First-principles data

rev-vdW-DF2 with spin-orbit coupling predicts that a 6-layer stack of BN in Ab Bc Ab Bc Ca Bc stacking (stacking listed bottom to top, anions in uppercase) (remark: not checked against measurements) has a layer 6 contribution to the VBM (layers counted from the bottom) of 0.00 %, a CB edge position (M point) vs. top vacuum level of -1.763 eV, a fraction of the CBM state localized on layer 1 from the bottom of 0.00 %, a fraction of the CBM state localized on layer 2 from the bottom of 3 %, a fraction of the CBM state localized on layer 3 from the bottom of 12 % and a fraction of the CBM state localized on layer 4 from the bottom of 27 %.